4H-SiC, substitutional B impurity at the Si site paired with a substitutional B impurity at the Si site (B_Si–B_Si), lowest-energy configuration for each charge state by r2SCAN (remark: the pair may not be bound; not checked against measurements) -> (2-/-) defect level above the top of the valence band 0.85 eV, shift per unit pressure of the (-1/-2) defect level measured from the valence band edge, E_T − E_V -11 meV/GPa, ∂(E_CBM − ε(-1/-2))/∂P 13 meV/GPa
vacancy at a Sn site in free-standing monolayer puckered SnSe by dielectric-dependent range-separated hybrid r²SCAN (remark: depends on the cell's size; one charge is never the lowest in HSE06 (negative U); an unsure charge correction; a charge is only barely stable; such values missed their lab check) -> (+/2+) defect level above the top of the valence band 0.15 eV, (+/2+) defect level below the bottom of the conduction band 2.04 eV, (+2/+1) charge transition level relative to the vacuum level -4.93 eV
zinc-blende SiGe, substitutional Cd impurity at the Si site (Cd_Si), ordered phase of the alloy, minimum-energy defect configuration at each q by r2SCAN (remark: not checked against measurements) -> (2-/-) defect level above the top of the valence band 0.41 eV, shift per unit pressure of the (-1/-2) defect level measured from the valence band edge, E_T − E_V 2 meV/GPa, ∂(E_CBM − ε(-1/-2))/∂P -20 meV/GPa
C in #227, substitutional Mo (Mo_C) by DD-RSH-CAM (remark: not converged with the cell's size; less sure for a partly filled d or f shell) -> acceptor ionization energy (-/0) 4.19 eV, (-/0) defect level below the bottom of the conduction band 1.37 eV
HfZrO4 in Cmmm, interstitial P by r²SCAN with HSE06 band edges (remark: a lower state may be missing; the host's gap may be too narrow; the carriers probably lie mostly on the host's atoms) -> (3-/-) defect level above the top of the valence band 3.81 eV, (3-/-) defect level below the bottom of the conduction band 1.49 eV
Bi_W point defect in suspended monolayer 2H-WSe₂ by dielectric-dependent range-separated hybrid r²SCAN (remark: such values missed their lab check) -> (2-/-) defect level above the top of the valence band 2.35 eV, (2-/-) defect level below the bottom of the conduction band 0.23 eV, (-1/-2) charge transition level relative to the vacuum level -3.42 eV
diamond-cubic Ge in Fd-3m, Mn on Ge's site, in its lowest form at each charge by DD-r²SCAN -> (2-/-) defect level above the top of the valence band 0.39 eV, shift per unit pressure of the (-1/-2) defect level measured from the valence band edge, E_T − E_V 19 meV/GPa, ∂(E_CBM − ε(-1/-2))/∂P 29 meV/GPa; vs observed: Ge (Fd-3m): defect level above the valence band = 0.16 eV (for Mn, double acceptor, first level (0/-))
Al adatom defect in free-standing monolayer InSe by r²SCAN+rVV10 + SOC (remark: depends on the cell's size; the same atoms are lower as another defect; such values missed their lab check) -> acceptor ionization energy (-/0) 2.04 eV, (-/0) defect level below the bottom of the conduction band 0.01 eV, (0/-1) charge transition level relative to the vacuum level -4.20 eV